Compound	Symmetry	Theory	Bulk elastic modulus [GPa]	observed
ordered AlSe₀.₅S₀.₅	#160	PET-OMat-S+D3(BJ) (machine-learned potential)	31	-
rock-salt AlAs	Fm-3m	PBE+D3(BJ)	90	AlAs (zincblende, F-43m): bulk modulus 77 GPa
Lu₂TaNbO₈	#3	MACE-MPA-0 (machine-learned potential)	116	-
ZrTa₄C₅	#12	PET-OMat-S (machine-learned potential)	291	-
SiGe	Pmm2	PBEsol	82	-
Al₆P₅As	#21	PET-OMAD-S (machine-learned potential)	80	-
B₂Te₅	#87	PBEsol	28	-
Cs₂TaNbO₆	#123	LDA	202	-
NaOH (sodium hydroxide)	#57	PBEsol	40	-
HfTa₄W₂C₇	#160	PET-OMat-S (machine-learned potential)	311	-
Sc₆InAlN₈	#47	PET-OMat-S+D3(BJ) (machine-learned potential)	204	-
FeCoNi₂B₄	#6	SevenNet-l3i5 (machine-learned potential)	262	-